DFT results

Compound	Symmetry	Theory	Result
Al<sub>2</sub>Ni<sub>2</sub>La<sub>3</sub>	Pbcm, #57	r2SCAN	distance between the nearest nickel and aluminum atoms 2.50 Å; distance between the nearest lanthanum and nickel atoms 2.77 Å; distance between the nearest lanthanum and aluminum atoms 3.06 Å
PaCoP	P-3m1	r2SCAN	distance between the nearest cobalt and phosphorus atoms 2.24 Å; distance between the nearest protactinium and cobalt atoms 2.84 Å; distance between the nearest protactinium and phosphorus atoms 2.88 Å